Relaxed structures from a DFT study of W (Pm-3n); A15 structure, in tension along [111]

They can include metastable forms, forms that only their symmetry keeps from distorting, and reference structures, such as a clean host or a free molecule. Many lattices were held, and may come from another functional.

The crystal (W), relaxed in r2SCAN with its tensile strain held at 1% and its other strains free:
{"group": "R-3c", "cell": {"a": 7.118, "c": 8.836}, "sites": [["W", "6b", 0, 0, 0], ["W", "18e", 0, 0.2502, 0.75]]}

The crystal (W), relaxed in r2SCAN with its tensile strain held at 2.5% and its other strains free:
{"group": "R-3c", "cell": {"a": 7.083, "c": 8.967}, "sites": [["W", "6b", 0, 0, 0], ["W", "18e", 0, 0.2505, 0.75]]}

The crystal (W), relaxed in r2SCAN with its tensile strain held at 5% and its other strains free:
{"group": "R-3c", "cell": {"a": 7.026, "c": 9.186}, "sites": [["W", "6b", 0, 0, 0], ["W", "18e", 0, 0.251, 0.75]]}

The crystal (W), relaxed in r2SCAN with its tensile strain held at 7.5% and its other strains free:
{"group": "R-3c", "cell": {"a": 6.974, "c": 9.404}, "sites": [["W", "6b", 0, 0, 0], ["W", "18e", 0, 0.2512, 0.75]]}

The crystal (W), relaxed in r2SCAN with its tensile strain held at 10% and its other strains free:
{"group": "R-3c", "cell": {"a": 6.922, "c": 9.623}, "sites": [["W", "6b", 0, 0, 0], ["W", "18e", 0, 0.2509, 0.75]]}

The crystal (W), relaxed in r2SCAN with its tensile strain held at 12.5% and its other strains free:
{"group": "R-3c", "cell": {"a": 6.874, "c": 9.842}, "sites": [["W", "6b", 0, 0, 0], ["W", "18e", 0, 0.2502, 0.75]]}

The crystal (W), relaxed in r2SCAN with its tensile strain held at 15% and its other strains free:
{"group": "R-3c", "cell": {"a": 6.823, "c": 10.06}, "sites": [["W", "6b", 0, 0, 0], ["W", "18e", 0, 0.2491, 0.75]]}

The crystal (W), relaxed in r2SCAN with its tensile strain held at 20% and its other strains free:
{"group": "R-3c", "cell": {"a": 6.709, "c": 10.498}, "sites": [["W", "6b", 0, 0, 0], ["W", "18e", 0, 0.2455, 0.75]]}

The crystal (W), relaxed in r2SCAN with its tensile strain held at 22.5% and its other strains free:
{"group": "R-3c", "cell": {"a": 6.656, "c": 10.716}, "sites": [["W", "6b", 0, 0, 0], ["W", "18e", 0, 0.2444, 0.75]]}

The crystal (W), relaxed in r2SCAN with its tensile strain held at 17.5% and its other strains free:
{"group": "R-3c", "cell": {"a": 6.767, "c": 10.279}, "sites": [["W", "6b", 0, 0, 0], ["W", "18e", 0, 0.2472, 0.75]]}

The crystal (W), relaxed in PBEsol with its tensile strain held at 1% and its other strains free:
{"group": "R-3c", "cell": {"a": 7.091, "c": 8.802}, "sites": [["W", "6b", 0, 0, 0], ["W", "18e", 0, 0.2501, 0.75]]}

The crystal (W), relaxed in PBEsol with its tensile strain held at 2.5% and its other strains free:
{"group": "R-3c", "cell": {"a": 7.055, "c": 8.933}, "sites": [["W", "6b", 0, 0, 0], ["W", "18e", 0, 0.2502, 0.75]]}

The crystal (W), relaxed in PBEsol with its tensile strain held at 5% and its other strains free:
{"group": "R-3c", "cell": {"a": 6.997, "c": 9.151}, "sites": [["W", "6b", 0, 0, 0], ["W", "18e", 0, 0.2504, 0.75]]}

The crystal (W), relaxed in PBEsol with its tensile strain held at 7.5% and its other strains free:
{"group": "R-3c", "cell": {"a": 6.944, "c": 9.369}, "sites": [["W", "6b", 0, 0, 0], ["W", "18e", 0, 0.2503, 0.75]]}

The crystal (W), relaxed in PBEsol with its tensile strain held at 10% and its other strains free:
{"group": "R-3c", "cell": {"a": 6.892, "c": 9.587}, "sites": [["W", "6b", 0, 0, 0], ["W", "18e", 0, 0.25, 0.75]]}

The crystal (W), relaxed in PBEsol with its tensile strain held at 12.5% and its other strains free:
{"group": "R-3c", "cell": {"a": 6.841, "c": 9.805}, "sites": [["W", "6b", 0, 0, 0], ["W", "18e", 0, 0.2492, 0.75]]}

The crystal (W), relaxed in PBEsol with its tensile strain held at 15% and its other strains free:
{"group": "R-3c", "cell": {"a": 6.786, "c": 10.023}, "sites": [["W", "6b", 0, 0, 0], ["W", "18e", 0, 0.2478, 0.75]]}

The crystal (W), relaxed in PBEsol with its tensile strain held at 17.5% and its other strains free:
{"group": "R-3c", "cell": {"a": 6.726, "c": 10.24}, "sites": [["W", "6b", 0, 0, 0], ["W", "18e", 0, 0.246, 0.75]]}

The crystal (W), relaxed in PBEsol with its tensile strain held at 20% and its other strains free:
{"group": "R-3c", "cell": {"a": 6.672, "c": 10.458}, "sites": [["W", "6b", 0, 0, 0], ["W", "18e", 0, 0.2448, 0.75]]}

The crystal (W), relaxed in PBEsol with its tensile strain held at 22.5% and its other strains free:
{"group": "R-3c", "cell": {"a": 6.616, "c": 10.676}, "sites": [["W", "6b", 0, 0, 0], ["W", "18e", 0, 0.2436, 0.75]]}

The crystal (W), relaxed in PBEsol with its tensile strain held at 25% and its other strains free:
{"group": "R-3c", "cell": {"a": 6.57, "c": 10.894}, "sites": [["W", "6b", 0, 0, 0], ["W", "18e", 0, 0.2432, 0.75]]}

The crystal (W), relaxed in PBEsol with its tensile strain held at 27.5% and its other strains free:
{"group": "R-3c", "cell": {"a": 6.526, "c": 11.112}, "sites": [["W", "6b", 0, 0, 0], ["W", "18e", 0, 0.2428, 0.75]]}

The crystal (W), relaxed in PBEsol with its tensile strain held at 30% and its other strains free:
{"group": "R-3c", "cell": {"a": 6.486, "c": 11.33}, "sites": [["W", "6b", 0, 0, 0], ["W", "18e", 0, 0.2427, 0.75]]}

The crystal (W), relaxed in PBEsol with its tensile strain held at 32.5% and its other strains free:
{"group": "R-3c", "cell": {"a": 6.445, "c": 11.548}, "sites": [["W", "6b", 0, 0, 0], ["W", "18e", 0, 0.2427, 0.75]]}

The crystal (W), relaxed in PBEsol with its tensile strain held at 37.5% and its other strains free:
{"group": "R-3c", "cell": {"a": 6.368, "c": 11.983}, "sites": [["W", "6b", 0, 0, 0], ["W", "18e", 0, 0.2435, 0.75]]}

The crystal (W), relaxed in PBEsol with its tensile strain held at 40% and its other strains free:
{"group": "R-3c", "cell": {"a": 6.33, "c": 12.201}, "sites": [["W", "6b", 0, 0, 0], ["W", "18e", 0, 0.2444, 0.75]]}

The crystal (W), relaxed in PBEsol with its tensile strain held at 42.5% and its other strains free:
{"group": "R-3c", "cell": {"a": 6.291, "c": 12.419}, "sites": [["W", "6b", 0, 0, 0], ["W", "18e", 0, 0.2453, 0.75]]}

The crystal (W), relaxed in PBEsol with its tensile strain held at 35% and its other strains free:
{"group": "R-3c", "cell": {"a": 6.407, "c": 11.766}, "sites": [["W", "6b", 0, 0, 0], ["W", "18e", 0, 0.243, 0.75]]}

The crystal (W), relaxed in RPBE with its tensile strain held at 1% and its other strains free:
{"group": "R-3c", "cell": {"a": 7.185, "c": 8.919}, "sites": [["W", "6b", 0, 0, 0], ["W", "18e", 0, 0.2501, 0.75]]}

The crystal (W), relaxed in RPBE with its tensile strain held at 2.5% and its other strains free:
{"group": "R-3c", "cell": {"a": 7.149, "c": 9.051}, "sites": [["W", "6b", 0, 0, 0], ["W", "18e", 0, 0.2503, 0.75]]}

The crystal (W), relaxed in RPBE with its tensile strain held at 5% and its other strains free:
{"group": "R-3c", "cell": {"a": 7.092, "c": 9.272}, "sites": [["W", "6b", 0, 0, 0], ["W", "18e", 0, 0.2506, 0.75]]}

The crystal (W), relaxed in RPBE with its tensile strain held at 7.5% and its other strains free:
{"group": "R-3c", "cell": {"a": 7.039, "c": 9.493}, "sites": [["W", "6b", 0, 0, 0], ["W", "18e", 0, 0.2507, 0.75]]}

The crystal (W), relaxed in RPBE with its tensile strain held at 10% and its other strains free:
{"group": "R-3c", "cell": {"a": 6.988, "c": 9.714}, "sites": [["W", "6b", 0, 0, 0], ["W", "18e", 0, 0.2504, 0.75]]}

The crystal (W), relaxed in RPBE with its tensile strain held at 12.5% and its other strains free:
{"group": "R-3c", "cell": {"a": 6.938, "c": 9.934}, "sites": [["W", "6b", 0, 0, 0], ["W", "18e", 0, 0.2496, 0.75]]}

The crystal (W), relaxed in RPBE with its tensile strain held at 15% and its other strains free:
{"group": "R-3c", "cell": {"a": 6.885, "c": 10.155}, "sites": [["W", "6b", 0, 0, 0], ["W", "18e", 0, 0.2484, 0.75]]}

The crystal (W), relaxed in RPBE with its tensile strain held at 17.5% and its other strains free:
{"group": "R-3c", "cell": {"a": 6.826, "c": 10.376}, "sites": [["W", "6b", 0, 0, 0], ["W", "18e", 0, 0.2465, 0.75]]}

The crystal (W), relaxed in RPBE with its tensile strain held at 20% and its other strains free:
{"group": "R-3c", "cell": {"a": 6.77, "c": 10.597}, "sites": [["W", "6b", 0, 0, 0], ["W", "18e", 0, 0.2451, 0.75]]}

The crystal (W), relaxed in RPBE with its tensile strain held at 22.5% and its other strains free:
{"group": "R-3c", "cell": {"a": 6.717, "c": 10.817}, "sites": [["W", "6b", 0, 0, 0], ["W", "18e", 0, 0.2439, 0.75]]}

The crystal (W), relaxed in RPBE with its tensile strain held at 25% and its other strains free:
{"group": "R-3c", "cell": {"a": 6.668, "c": 11.038}, "sites": [["W", "6b", 0, 0, 0], ["W", "18e", 0, 0.2433, 0.75]]}

The crystal (W), relaxed in RPBE with its tensile strain held at 27.5% and its other strains free:
{"group": "R-3c", "cell": {"a": 6.624, "c": 11.259}, "sites": [["W", "6b", 0, 0, 0], ["W", "18e", 0, 0.2426, 0.75]]}

The crystal (W), relaxed in RPBE with its tensile strain held at 30% and its other strains free:
{"group": "R-3c", "cell": {"a": 6.583, "c": 11.48}, "sites": [["W", "6b", 0, 0, 0], ["W", "18e", 0, 0.2426, 0.75]]}

The crystal (W), relaxed in RPBE with its tensile strain held at 32.5% and its other strains free:
{"group": "R-3c", "cell": {"a": 6.543, "c": 11.7}, "sites": [["W", "6b", 0, 0, 0], ["W", "18e", 0, 0.2423, 0.75]]}

The crystal (W), relaxed in RPBE with its tensile strain held at 37.5% and its other strains free:
{"group": "R-3c", "cell": {"a": 6.468, "c": 12.142}, "sites": [["W", "6b", 0, 0, 0], ["W", "18e", 0, 0.243, 0.75]]}

The crystal (W), relaxed in RPBE with its tensile strain held at 40% and its other strains free:
{"group": "R-3c", "cell": {"a": 6.43, "c": 12.363}, "sites": [["W", "6b", 0, 0, 0], ["W", "18e", 0, 0.2437, 0.75]]}

The crystal (W), relaxed in RPBE with its tensile strain held at 42.5% and its other strains free:
{"group": "R-3c", "cell": {"a": 6.391, "c": 12.583}, "sites": [["W", "6b", 0, 0, 0], ["W", "18e", 0, 0.2446, 0.75]]}

The crystal (W), relaxed in RPBE with its tensile strain held at 35% and its other strains free:
{"group": "R-3c", "cell": {"a": 6.505, "c": 11.921}, "sites": [["W", "6b", 0, 0, 0], ["W", "18e", 0, 0.2426, 0.75]]}
